Simulation summary

Q: What does DFT (r2SCAN) give for a neutral vacant zinc site in ZnAl₂GeN₄ (I4̄2m, No. 121) (at the Zn-rich extreme)?
A: The unrelaxed formation energy is 5.80 eV and the change of net moment is 2 μB.

Q: What does DFT (r2SCAN) give for the (001) surface of TbPdGa2 (Cmcm) (ending in Ga over TbPd)?
A: The tensile surface stress averaged over directions is 1.1 N/m.

Q: What does r2SCAN+rVV10 give for a (101̄4)-oriented surface of KSmS₂ (R3̄m, No. 166) (S termination above KSm, from the bulk band edges) (remark: 4f levels left out)?
A: The ionization energy is 5.13 eV.

Q: What does DFT (r2SCAN) give for a (110)-oriented surface of PbZrF₆ (Cmme, No. 67) (2 F termination above F)?
A: The surface energy is 0.40 J/m2.